Simulation summary

V2FePd (P4/mmm) by GGA-PBEsol (remark: doubtful: it includes the strain energy of another functional's geometry) => formation energy -0.18 eV per atom
Pt3Te2Se2S2 (P1) by PET-OMat-S (machine-learned potential) => formation energy -0.36 eV per atom